AgDyTe2 [P-42_1m] | r2SCAN+SOC (remark: The undoped crystal's own electrons and holes change the coefficient by 10 μV/K or more up to 10¹⁸ per cm³ at 900 K, and the second set's often at heavier doping and lower temperature too. Those values hang on the gap, and on giving electrons and holes the same relaxation time. r2SCAN usually makes a gap too narrow. In the DFT code and without spin-orbit coupling, HSE06 gives these bands a gap of 1.42 eV) | undoped conductivity over relaxation time (a, 600 K) 0.00021 ×10¹⁸ per Ω m s | undoped conductivity over relaxation time (a, 900 K) 0.011 ×10¹⁸ per Ω m s | undoped conductivity over relaxation time (c, 600 K) 0.00031 ×10¹⁸ per Ω m s | undoped conductivity over relaxation time (c, 900 K) 0.018 ×10¹⁸ per Ω m s
SnHgCa [P6_3mc] | r2SCAN+SOC (remark: The undoped crystal's own electrons and holes change the coefficient by 10 μV/K or more up to 10²⁰ per cm³ at 300 K, up to 10²⁰ at 600 K and up to 10²⁰ at 900 K, and the second set's often at heavier doping and lower temperature too. Those values, of which some even have their sign reversed, hang on the overlap, and on giving electrons and holes the same relaxation time. r2SCAN can close a real gap. HSE06 gives these bands no gap) | undoped conductivity over relaxation time (a, 300 K) 49 ×10¹⁸ per Ω m s | undoped conductivity over relaxation time (a, 600 K) 56 ×10¹⁸ per Ω m s | undoped conductivity over relaxation time (a, 900 K) 63 ×10¹⁸ per Ω m s | undoped conductivity over relaxation time (c, 300 K) 21 ×10¹⁸ per Ω m s | undoped conductivity over relaxation time (c, 600 K) 25 ×10¹⁸ per Ω m s | undoped conductivity over relaxation time (c, 900 K) 31 ×10¹⁸ per Ω m s
PdK2S2 [Immm] | r2SCAN+SOC (remark: The undoped crystal's own electrons and holes change the coefficient by 10 μV/K or more up to 10¹⁸ per cm³ at 900 K, and the second set's often at heavier doping and lower temperature too. Those values hang on the gap, and on giving electrons and holes the same relaxation time. r2SCAN usually makes a gap too narrow. HSE06 gives these bands a gap of 2.24 eV) | undoped conductivity over relaxation time (a, 900 K) 0.026 ×10¹⁸ per Ω m s | undoped conductivity over relaxation time (b, 900 K) 0.012 ×10¹⁸ per Ω m s | undoped conductivity over relaxation time (c, 900 K) 0.00028 ×10¹⁸ per Ω m s
TlHgAsS3 [Cmce] | r2SCAN+SOC | undoped conductivity over relaxation time (a, 900 K) 0.00052 ×10¹⁸ per Ω m s | undoped conductivity over relaxation time (b, 900 K) 0.00038 ×10¹⁸ per Ω m s | undoped conductivity over relaxation time (c, 900 K) 0.0012 ×10¹⁸ per Ω m s
ordered Ga0.5Al0.5Sb [P-4m2] | HSE06+SOC | undoped conductivity over relaxation time (600 K) 0.0010 ×10¹⁸ per Ω m s | undoped conductivity over relaxation time (900 K) 0.030 ×10¹⁸ per Ω m s
barium monosilicide [Cmcm] | r2SCAN+SOC (remark: The undoped crystal's own electrons and holes change the coefficient by 10 μV/K or more up to 10²⁰ per cm³ at 300 K, up to 10²⁰ at 600 K and up to 10²¹ at 900 K, and the second set's often at heavier doping and lower temperature too. Those values, of which some even have their sign reversed, hang on the overlap, and on giving electrons and holes the same relaxation time. r2SCAN can close a real gap. HSE06 gives these bands no gap) | undoped conductivity over relaxation time (300 K) 60 ×10¹⁸ per Ω m s | undoped conductivity over relaxation time (600 K) 63 ×10¹⁸ per Ω m s | undoped conductivity over relaxation time (900 K) 68 ×10¹⁸ per Ω m s
Bi2Rh [P-1] | r2SCAN+SOC (remark: The undoped crystal's own electrons and holes change the coefficient by 10 μV/K or more up to 10²¹ per cm³ at 300 K, up to 10²¹ at 600 K and up to 10²¹ at 900 K, and the second set's often at heavier doping and lower temperature too. Those values hang on the overlap, and on giving electrons and holes the same relaxation time. HSE06 gives these bands no gap) | undoped conductivity over relaxation time (300 K) 42 ×10¹⁸ per Ω m s | undoped conductivity over relaxation time (600 K) 46 ×10¹⁸ per Ω m s | undoped conductivity over relaxation time (900 K) 51 ×10¹⁸ per Ω m s
Ba5As2OS [Cmc21] | r2SCAN+SOC (remark: The undoped crystal's own electrons and holes change the coefficient by 10 μV/K or more up to 10¹⁸ per cm³ at 900 K, and the second set's often at heavier doping and lower temperature too. Those values hang on the gap, and on giving electrons and holes the same relaxation time. r2SCAN usually makes a gap too narrow. HSE06 gives these bands a gap of 1.12 eV) | undoped conductivity over relaxation time (a, 600 K) 0.0028 ×10¹⁸ per Ω m s | undoped conductivity over relaxation time (a, 900 K) 0.064 ×10¹⁸ per Ω m s | undoped conductivity over relaxation time (b, 600 K) 0.00026 ×10¹⁸ per Ω m s | undoped conductivity over relaxation time (b, 900 K) 0.0054 ×10¹⁸ per Ω m s | undoped conductivity over relaxation time (c, 600 K) 0.0014 ×10¹⁸ per Ω m s | undoped conductivity over relaxation time (c, 900 K) 0.037 ×10¹⁸ per Ω m s
Ge7Si9 [Pm] | HSE06+SOC | undoped conductivity over relaxation time (600 K) 0.00068 ×10¹⁸ per Ω m s | undoped conductivity over relaxation time (900 K) 0.030 ×10¹⁸ per Ω m s
TaN [I41md] | r2SCAN+SOC (remark: The undoped crystal's own electrons and holes change the coefficient by 10 μV/K or more up to 10¹⁸ per cm³ at 600 K and up to 10¹⁹ at 900 K, and the second set's often at heavier doping and lower temperature too. Those values hang on the gap, and on giving electrons and holes the same relaxation time. r2SCAN usually makes a gap too narrow. HSE06 gives these bands a gap of 0.75 eV) | undoped conductivity over relaxation time (a, 300 K) 0.00011 ×10¹⁸ per Ω m s | undoped conductivity over relaxation time (a, 600 K) 0.053 ×10¹⁸ per Ω m s | undoped conductivity over relaxation time (a, 900 K) 0.55 ×10¹⁸ per Ω m s | undoped conductivity over relaxation time (c, 300 K) 6.7e-05 ×10¹⁸ per Ω m s | undoped conductivity over relaxation time (c, 600 K) 0.031 ×10¹⁸ per Ω m s | undoped conductivity over relaxation time (c, 900 K) 0.32 ×10¹⁸ per Ω m s
monoclinic germanium phosphide | HSE06+SOC | undoped conductivity over relaxation time (600 K) 0.00018 ×10¹⁸ per Ω m s | undoped conductivity over relaxation time (900 K) 0.012 ×10¹⁸ per Ω m s
Pt3Ge [I4/mcm] | r2SCAN+SOC (remark: The undoped crystal's own electrons and holes change the coefficient by 10 μV/K or more up to 10²¹ per cm³ at 300 K, up to 10²¹ at 600 K and up to 10²¹ at 900 K, and the second set's often at heavier doping and lower temperature too. Those values hang on the overlap, and on giving electrons and holes the same relaxation time. HSE06 gives these bands no gap) | undoped conductivity over relaxation time (a, 300 K) 32 ×10¹⁸ per Ω m s | undoped conductivity over relaxation time (a, 600 K) 45 ×10¹⁸ per Ω m s | undoped conductivity over relaxation time (a, 900 K) 59 ×10¹⁸ per Ω m s | undoped conductivity over relaxation time (c, 300 K) 40 ×10¹⁸ per Ω m s | undoped conductivity over relaxation time (c, 600 K) 48 ×10¹⁸ per Ω m s | undoped conductivity over relaxation time (c, 900 K) 56 ×10¹⁸ per Ω m s
Ca4Cu3Zn2P5 [P63/mmc] | HSE06+SOC | undoped conductivity over relaxation time (a, 300 K) 6.2e-05 ×10¹⁸ per Ω m s | undoped conductivity over relaxation time (a, 600 K) 0.049 ×10¹⁸ per Ω m s | undoped conductivity over relaxation time (a, 900 K) 0.57 ×10¹⁸ per Ω m s
SbAsSe3 [P2_1/m] | HSE06+SOC | undoped conductivity over relaxation time (third, 300 K) 5.9e-05 ×10¹⁸ per Ω m s | undoped conductivity over relaxation time (third, 600 K) 0.029 ×10¹⁸ per Ω m s | undoped conductivity over relaxation time (third, 900 K) 0.30 ×10¹⁸ per Ω m s
antimony selenide [R-3c] | r2SCAN+SOC (remark: The undoped crystal's own electrons and holes change the coefficient by 10 μV/K or more up to 10¹⁸ per cm³ at 300 K, up to 10¹⁹ at 600 K and up to 10²⁰ at 900 K, and the second set's often at heavier doping and lower temperature too. Those values, of which some even have their sign reversed, hang on the gap, and on giving electrons and holes the same relaxation time. r2SCAN usually makes a gap too narrow. HSE06 gives these bands a gap of 0.30 eV) | undoped conductivity over relaxation time (300 K) 0.49 ×10¹⁸ per Ω m s | undoped conductivity over relaxation time (600 K) 3.1 ×10¹⁸ per Ω m s | undoped conductivity over relaxation time (900 K) 6.9 ×10¹⁸ per Ω m s
uranium dinitride [Fm-3m] | r2SCAN+SOC (remark: The undoped crystal's own electrons and holes change the coefficient by 10 μV/K or more up to 10¹⁸ per cm³ at 600 K and up to 10²⁰ at 900 K, and the second set's often at heavier doping and lower temperature too. Those values hang on the gap, and on giving electrons and holes the same relaxation time. r2SCAN usually makes a gap too narrow. HSE06 gives these bands a gap of 1.35 eV) | undoped conductivity over relaxation time (600 K) 0.031 ×10¹⁸ per Ω m s | undoped conductivity over relaxation time (900 K) 0.61 ×10¹⁸ per Ω m s
Au2BaSiS4 [I222] | HSE06+SOC | undoped conductivity over relaxation time (900 K) 0.00014 ×10¹⁸ per Ω m s
Sn3GeO5 [P2_1] | r2SCAN+SOC | undoped conductivity over relaxation time (900 K) 6e-05 ×10¹⁸ per Ω m s
AsTe [P-3m1] | r2SCAN+SOC (remark: The undoped crystal's own electrons and holes change the coefficient by 10 μV/K or more up to 10¹⁹ per cm³ at 300 K, up to 10²⁰ at 600 K and up to 10²⁰ at 900 K, and the second set's often at heavier doping and lower temperature too. Those values, of which some even have their sign reversed, hang on the overlap, and on giving electrons and holes the same relaxation time. r2SCAN can close a real gap. HSE06 gives these bands no gap) | undoped conductivity over relaxation time (300 K) 5.2 ×10¹⁸ per Ω m s | undoped conductivity over relaxation time (600 K) 12 ×10¹⁸ per Ω m s | undoped conductivity over relaxation time (900 K) 18 ×10¹⁸ per Ω m s
Ca3Ga2P4 [C2/c] | HSE06+SOC | undoped conductivity over relaxation time (900 K) 0.00019 ×10¹⁸ per Ω m s
HgAsP [R3m] | r2SCAN+SOC (remark: The undoped crystal's own electrons and holes change the coefficient by 10 μV/K or more up to 10¹⁸ per cm³ at 600 K and up to 10¹⁹ at 900 K, and the second set's often at heavier doping and lower temperature too. Those values, of which some even have their sign reversed, hang on the gap, and on giving electrons and holes the same relaxation time. r2SCAN usually makes a gap too narrow. HSE06 gives these bands a gap of 0.70 eV) | undoped conductivity over relaxation time (a, 300 K) 0.00020 ×10¹⁸ per Ω m s | undoped conductivity over relaxation time (a, 600 K) 0.086 ×10¹⁸ per Ω m s | undoped conductivity over relaxation time (a, 900 K) 0.81 ×10¹⁸ per Ω m s | undoped conductivity over relaxation time (c, 300 K) 0.00039 ×10¹⁸ per Ω m s | undoped conductivity over relaxation time (c, 600 K) 0.17 ×10¹⁸ per Ω m s | undoped conductivity over relaxation time (c, 900 K) 1.5 ×10¹⁸ per Ω m s
rutile PtO2 [P42/mnm] | r2SCAN+SOC (remark: The undoped crystal's own electrons and holes change the coefficient by 10 μV/K or more up to 10²¹ per cm³ at 300 K, up to 10²¹ at 600 K and up to 10²¹ at 900 K, and the second set's often at heavier doping and lower temperature too. Those values, of which some even have their sign reversed, hang on the overlap, and on giving electrons and holes the same relaxation time. r2SCAN can close a real gap. HSE06 gives these bands a gap of 0.74 eV) | undoped conductivity over relaxation time (300 K) 47 ×10¹⁸ per Ω m s | undoped conductivity over relaxation time (600 K) 53 ×10¹⁸ per Ω m s | undoped conductivity over relaxation time (900 K) 66 ×10¹⁸ per Ω m s
ScAgTe2 [P-3m1] | r2SCAN+SOC (remark: The undoped crystal's own electrons and holes change the coefficient by 10 μV/K or more up to 10¹⁸ per cm³ at 300 K, up to 10¹⁹ at 600 K and up to 10²⁰ at 900 K, and the second set's often at heavier doping and lower temperature too. Those values hang on the gap, and on giving electrons and holes the same relaxation time. r2SCAN usually makes a gap too narrow. HSE06 gives these bands a gap of 0.52 eV) | undoped conductivity over relaxation time (a, 300 K) 0.13 ×10¹⁸ per Ω m s | undoped conductivity over relaxation time (a, 600 K) 1.4 ×10¹⁸ per Ω m s | undoped conductivity over relaxation time (a, 900 K) 3.9 ×10¹⁸ per Ω m s | undoped conductivity over relaxation time (c, 300 K) 0.042 ×10¹⁸ per Ω m s | undoped conductivity over relaxation time (c, 600 K) 0.44 ×10¹⁸ per Ω m s | undoped conductivity over relaxation time (c, 900 K) 1.3 ×10¹⁸ per Ω m s
SnZrTe4 [Cmc2_1] | r2SCAN+SOC (remark: The undoped crystal's own electrons and holes change the coefficient by 10 μV/K or more up to 10¹⁹ per cm³ at 600 K and up to 10²⁰ at 900 K, and the second set's often at heavier doping and lower temperature too. Those values hang on the gap, and on giving electrons and holes the same relaxation time. r2SCAN usually makes a gap too narrow. HSE06 gives these bands a gap of 0.50 eV) | undoped conductivity over relaxation time (a, 300 K) 0.0087 ×10¹⁸ per Ω m s | undoped conductivity over relaxation time (a, 600 K) 0.34 ×10¹⁸ per Ω m s | undoped conductivity over relaxation time (a, 900 K) 1.5 ×10¹⁸ per Ω m s | undoped conductivity over relaxation time (b, 300 K) 0.0046 ×10¹⁸ per Ω m s | undoped conductivity over relaxation time (b, 600 K) 0.17 ×10¹⁸ per Ω m s | undoped conductivity over relaxation time (b, 900 K) 0.70 ×10¹⁸ per Ω m s